Mn at the Al position in Al2 Cu2 S1 Se3 [C2] was studied in r2SCAN, against HSE06's band edges, where its energy of the defect's acceptor level (E$_{VBM}$ = 0) equals 0.19 eV and its depth of the deepest CTL from the closest band edge equals 0.19 eV.
Within r2SCAN, against HSE06's band edges, As at the S position in Ag6 O8 S1 Si1 [I4$_1$/amd] is found to have an energy of the defect's acceptor level (E$_{VBM}$ = 0) of 0.08 eV and a depth of the deepest CTL from the closest band edge of 0.08 eV.
Within r2SCAN, against HSE06's band edges, Ni at the Ga position in As1 Ga1 S1 Zn1 [R3m] is found to have an energy of the defect's acceptor level (E$_{VBM}$ = 0) of 0.58 eV and a depth of the deepest CTL from the closest band edge of 0.58 eV.
Within r2SCAN, against HSE06's band edges, In at the Ti position in Ruddlesden–Popper Sr$_4$Ti$_3$O$_{10}$ is found to have an energy of the defect's acceptor level (E$_{VBM}$ = 0) of 0.46 eV and a depth of the deepest CTL from the closest band edge of 0.46 eV.
Within r2SCAN+rVV10, against HSE06's band edges, Ag at the Hg position in ordered Hg$_{0.25}$Zn$_{0.75}$Se [Pmn2$_1$] is found to have an energy of the defect's acceptor level (E$_{VBM}$ = 0) of 0.15 eV and a depth of the deepest CTL from the closest band edge of 0.15 eV.
Within r2SCAN+rVV10, against HSE06's band edges, As at the S position in Ag2 Cd1 S1 Se3 Si1 [Cm] is found to have an energy of the defect's acceptor level (E$_{VBM}$ = 0) of 0.86 eV, a depth of the deepest CTL from the closest band edge of 0.66 eV, a peak emission energy E$_{em}$ of the defect of 0.66 eV and a classical energy barrier to non-radiative capture at the defect of 0.55 eV.
Within a hydrogen-like model (on r2SCAN+rVV10's band mass), K at the Ge position in As2 Ge1 Se4 [R$\bar{3}$m] (remark: a hydrogen-like estimate) is found to have an energy of the defect's acceptor level (E$_{VBM}$ = 0) of 0.00 eV and a depth of the deepest CTL from the closest band edge of 0.00 eV.
Within r2SCAN, against HSE06's band edges, Li at the Mg position in forsterite (dimagnesium silicate) is found to have an energy of the defect's acceptor level (E$_{VBM}$ = 0) of 1.85 eV, a depth of the deepest CTL from the closest band edge of 1.85 eV, a peak emission energy E$_{em}$ of the defect of 3.46 eV and a classical energy barrier to non-radiative capture at the defect of 2.15 eV.
Within a hydrogen-like model (on r2SCAN+rVV10's band mass), Cu on Ge's site in orthorhombic GeS [Pnma] (remark: a hydrogen-like estimate) is found to have an energy of the defect's acceptor level (E$_{VBM}$ = 0) of 0.05 eV.
Br in an interstitial position in Ag1 Sb1 Se1 [Pnma] was studied in a hydrogen-like model (on r2SCAN+rVV10's band mass) (remark: a hydrogen-like estimate), where its energy of the defect's acceptor level (E$_{VBM}$ = 0) equals 0.02 eV and its depth of the deepest CTL from the closest band edge equals 0.02 eV.
Within a hydrogen-like model (on r2SCAN's band mass), F in an interstitial position in Cd1 Cu2 S2 Se2 Sn1 [C2] (remark: a hydrogen-like estimate) is found to have an energy of the defect's acceptor level (E$_{VBM}$ = 0) of 0.04 eV and a depth of the deepest CTL from the closest band edge of 0.04 eV.
Within r2SCAN+rVV10, against HSE06's band edges, Na at the In position in indium monoarsenide is found to have an energy of the defect's acceptor level (E$_{VBM}$ = 0) of 0.11 eV and a depth of the deepest CTL from the closest band edge of 0.11 eV.
Within r2SCAN, against HSE06's band edges, Cs at the Ba position in BaSr$_2$O$_3$ (barium strontium oxide) [P$\bar{3}$m1] is found to have an energy of the defect's acceptor level (E$_{VBM}$ = 0) of 0.99 eV and a depth of the deepest CTL from the closest band edge of 0.99 eV.
Within a hydrogen-like model (on r2SCAN's band mass), Li at the Zn position in orthorhombic zinc tin nitride [Pna2$_1$] (remark: a hydrogen-like estimate) is found to have an energy of the defect's acceptor level (E$_{VBM}$ = 0) of 0.05 eV and a depth of the deepest CTL from the closest band edge of 0.05 eV.
Au at the Mg position in MgCd$_2$ZnSe$_4$ (magnesium cadmium zinc selenide) [I$\bar{4}$] was studied in r2SCAN+rVV10, against HSE06's band edges, where its energy of the defect's acceptor level (E$_{VBM}$ = 0) equals 1.24 eV and its depth of the deepest CTL from the closest band edge equals 0.99 eV.
B on Si's site in Ga2SiS [I-42d] was studied in a hydrogen-like model (on r2SCAN's band mass) (remark: a hydrogen-like estimate), where its energy of the defect's acceptor level (E$_{VBM}$ = 0) equals 0.04 eV and its depth of the deepest CTL from the closest band edge equals 0.04 eV.
Within r2SCAN, against HSE06's band edges, a Si-on-P antisite defect in As1 Be1 P1 Si1 [Cc] is found to have an energy of the defect's acceptor level (E$_{VBM}$ = 0) of 0.27 eV and a depth of the deepest CTL from the closest band edge of 0.27 eV.
Within r2SCAN, against HSE06's band edges, Tl at the Bi position in Bi$_{12}$SnO$_{20}$ (bismuth tin oxide) [I23] is found to have an energy of the defect's acceptor level (E$_{VBM}$ = 0) of 1.69 eV and a depth of the deepest CTL from the closest band edge of 1.69 eV.
Mn at the In position in stannite CuZn$_2$InS$_4$ was studied in r2SCAN, against HSE06's band edges, where its energy of the defect's acceptor level (E$_{VBM}$ = 0) equals 0.86 eV, its depth of the deepest CTL from the closest band edge equals 0.86 eV, its peak emission energy E$_{em}$ of the defect equals 1.06 eV and its classical energy barrier to non-radiative capture at the defect equals 2.38 eV.
Within r2SCAN, against HSE06's band edges, Ag at the Bi position in alpha-dibismuth trimolybdenum dodecaoxide is found to have an energy of the defect's acceptor level (E$_{VBM}$ = 0) of 0.71 eV and a depth of the deepest CTL from the closest band edge of 1.07 eV.
Mg on Ti's site in Ca3Ti2O7 [Cmc21] was studied in r2SCAN, against HSE06's band edges, where its energy of the defect's acceptor level (E$_{VBM}$ = 0) equals 1.15 eV and its depth of the deepest CTL from the closest band edge equals 1.15 eV.
Ca at the In position in wurtzite indium monoantimonide was studied in a hydrogen-like model (on r2SCAN+rVV10's band mass) (remark: a hydrogen-like estimate), where its energy of the defect's acceptor level (E$_{VBM}$ = 0) equals 0.03 eV and its depth of the deepest CTL from the closest band edge equals 0.03 eV.
Li on In's site in zinc-blende InP [F-43m] was studied in a hydrogen-like model (on r2SCAN+rVV10's band mass) (remark: a hydrogen-like estimate), where its energy of the defect's acceptor level (E$_{VBM}$ = 0) equals 0.04 eV and its depth of the deepest CTL from the closest band edge equals 0.18 eV.
Within r2SCAN, against HSE06's band edges, Ge at the S position in Ag$_2$ZnIn$_2$S$_5$ (silver zinc indium sulfide) [Cm] is found to have an energy of the defect's acceptor level (E$_{VBM}$ = 0) of 1.17 eV and a depth of the deepest CTL from the closest band edge of 0.07 eV.
Al at the Si position in Cu2 S1 Si1 Te3 Zn1 [Cm] was studied in a hydrogen-like model (on r2SCAN's band mass) (remark: a hydrogen-like estimate), where its energy of the defect's acceptor level (E$_{VBM}$ = 0) equals 0.03 eV and its depth of the deepest CTL from the closest band edge equals 0.03 eV.
Within a hydrogen-like model (on r2SCAN+rVV10's band mass), P in an interstitial position in F1 Sb1 Se2 Sr1 [P4/nmm] (remark: a hydrogen-like estimate) is found to have an energy of the defect's acceptor level (E$_{VBM}$ = 0) of 0.00 eV and a depth of the deepest CTL from the closest band edge of 0.00 eV.
Within r2SCAN+rVV10, against HSE06's band edges, Al on Si's site in Ba3SiS5 [Pnma] is found to have an energy of the defect's acceptor level (E$_{VBM}$ = 0) of 0.79 eV and a depth of the deepest CTL from the closest band edge of 0.79 eV.
Within r2SCAN, against HSE06's band edges, Zn at the Si position in NiSi$_{64}$ (nickel silicide) [R$\bar{3}$m] is found to have an energy of the defect's acceptor level (E$_{VBM}$ = 0) of 0.03 eV and a depth of the deepest CTL from the closest band edge of 0.03 eV.
A missing Na atom in disodium trithiocarbonate [C2/c] was studied in r2SCAN, against HSE06's band edges, where its energy of the defect's acceptor level (E$_{VBM}$ = 0) equals 0.94 eV and its depth of the deepest CTL from the closest band edge equals 0.94 eV.
Within r2SCAN+rVV10, against HSE06's band edges, N in an interstitial position in Sr$_4$Bi$_2$O (strontium bismuth oxide) [I4mm] is found to have an energy of the defect's acceptor level (E$_{VBM}$ = 0) of 0.36 eV and a depth of the deepest CTL from the closest band edge of 0.36 eV.
Within r2SCAN, against HSE06's band edges, Se at the S position in 2H beta-cuprous thiocyanate is found to have an energy of the defect's acceptor level (E$_{VBM}$ = 0) of 2.21 eV and a depth of the deepest CTL from the closest band edge of 0.99 eV.
Interstitial Cu in Bi4Si3O12 [I-43d] was studied in r2SCAN, against HSE06's band edges, where its energy of the defect's acceptor level (E$_{VBM}$ = 0) equals 3.86 eV.